Computed values

r2SCAN+rVV10 run on rhombohedral CuAsTeSe in R3m finished: V/N = 25.4 A^3/atom
r²SCAN run on K2(NO2)(NO3) in P1 finished: V/N = 16.6 A^3/atom
r2SCAN+rVV10 run on monoclinic Ba4SiBr4 in C2/m finished: V/N = 38.0 A^3/atom
r²SCAN run on HfZrRh in Cmcm finished: V/N = 18.9 A^3/atom
r²SCAN run on trigonal AuLaAs in P3m1 finished: V/N = 24.1 A^3/atom
r2SCAN+rVV10 run on trigonal CuPb2Rb3Cl9 in P-3m1 finished: V/N = 29.8 A^3/atom
r²SCAN run on monoclinic NpBa2K3O6 in C2/m finished: V/N = 19.2 A^3/atom
r2SCAN+rVV10 run on NaTlSn2Se4 in P2/m finished: V/N = 26.0 A^3/atom
r²SCAN run on rhombohedral Ga3Co8Ti4Ge in R-3m finished: V/N = 12.3 A^3/atom
r²SCAN run on tetragonal AlPtZr4 in I422 finished: V/N = 20.5 A^3/atom
r²SCAN run on hexagonal SnFeZr in P-62m finished: V/N = 18.2 A^3/atom
r²SCAN run on tetragonal Ga5CuRh4 in P4/mmm finished: V/N = 13.5 A^3/atom